Simulation summary

CdHg2S3(100) (Cmc21, no. 36), 18.6 Å film by rSCAN => theoretical band gap 1.0 eV
Ir8Al7Co (I4/mmm), close pair by PBEsol (remark: doubtful) => interaction energy of the pair (negative for attraction) 0.201 eV
FeIn2O4 (I41/amd, no. 141), neutral In_Fe center, 28-atom cell by HISS => net spin moment of the cell 11.92 μB, largest spin moment on one atom 3.548 μB
ScInN2 (Pmmm), neutral In vacancy (site 1 of 2), 24-atom cell by r2SCAN (remark: doubtful: the moment doesn't fit the electron count, so bands are partly filled on this k-mesh) => net spin moment of the cell 2.78 μB, largest spin moment on one atom 0.510 μB
TaWSe4 (P-6m2, no. 187), Sb_W center, 1 in 4 by PET-MAD-S 1.6 (machine-learned potential) (remark: doubtful: it includes the strain energy of another functional's geometry) => substitution energy 3.5 eV
Ir4Ni(100) (I4/m, no. 87), 14.9 Å film by r2SCAN => mean distance to the nearest neighbour 2.625 Å, distance between the film's outermost nuclei 14.11 Å, shortest distance between two atoms 2.580 Å
CdIn4Sb4S (R3m), (11-20) surface, 4.5 Å film by PBEsol => theoretical smallest direct gap 1.407 eV
Ti3N4 (Pnma) by HISS+SOC => theoretical band gap 1.4 eV; vs measured: Ti3N4 (phase not stated): optical gap 0.93 eV